Simulation summary

bare MgO(100), surface Mg atom (bonded to 3 O, and to F of the adsorbate; 0.6 Å above the adsorbate-free surface's top heavy atom) beside reacted XeF2 (split into Xe (with no bond to the surface) and 2 × F (on Mg)), coverage 0.71 per nm²; r²SCAN ΔSCF on r²SCAN+rVV10 geometries (remark: its lab check passed, but had no case like this; other products may be lower); Mg 2p3/2 binding energy shift relative to the substrate peak 1.23 eV; Mg 2p3/2 CLS in the initial-state approximation, relative to the substrate peak 0.81 eV; final-state (screening) contribution to the Mg 2p3/2 binding energy shift from the substrate line 0.42 eV
non-crystalline SiO2 carrying 4.1 OH per nm² of surface, Mg atom (bonded to 6 C, and to 2 O of the surface) of intact adsorbed MgCp2, adsorbate coverage of 0.69 per nm²; r²SCAN ΔSCF on r²SCAN+rVV10 geometries (remark: not checked against measurements; one small patch, and a learned potential made the glass; the surface is metastable, as it has a lower form; partly dissociated, with a bond stretched by over 18%); ΔBE of Mg 2p3/2 vs. 10-fold C-coordinated Mg in gas-phase Mg(C5H5)2 -0.40 eV; initial-state part of the Mg 2p3/2 shift (relative to Mg bonded to 10 C in gaseous MgCp2) 0.26 eV